Simulation summary

We ran r²SCAN with HSE06's shift on tin indium aluminum magnesium oxide glass (Sn0.4In0.3Al0.15Mg0.15O1.625) (remark: a learned potential made the glass) and found that its refractive index at 633 nm is 1.983. We ran r²SCAN with HSE06's shift on tin zinc hafnium oxide glass (Sn0.68Zn0.23Hf0.09O1.77) (remark: a learned potential made the glass) and found that its refractive index at 633 nm is 2.063. We ran DFT-r2SCAN on Se-Sb-Te glass (17 at.% Sb and 9 at.% Te, balance Se) (remark: a learned potential made the glass) and found that its static dielectric constant is 18.5. We ran DFT-r2SCAN on IGTO glass (Sn:In:Ga = 37:34:29) (remark: a learned potential made the glass) and found that its static dielectric constant is 14.7.